Calculated properties

Crystal  Space group  Functional  Remark  Total magnetic moment per atom [μ_B/atom]
La₂NiCuAl₆ intermetallic  I4₁md  r²SCAN  -  0.0
Al₄Mn₄WTaSi₈  Cmmm  r²SCAN  -  0.0
RbCuCoO₂ (rubidium copper cobalt oxide)  Fmmm  r2SCAN+U  -  0.0
Ga₂Mo₄O₉ (gallium molybdenum oxide)  P3̄c1  r2SCAN+U  -  0.0
Cu₂In₂O₅ (copper indium oxide)  P2₁2₁2  r2SCAN+U  -  0.0
Ag₂MgO₂ (silver magnesium oxide)  P3̄m1  r²SCAN  the magnetic order is undecided  0.1
KCr₃MnH₁₂ (potassium chromium manganese hydride)  P1  r²SCAN  -  0.0
Sr₂Ge₂Si  Pmmn  r²SCAN  -  0.0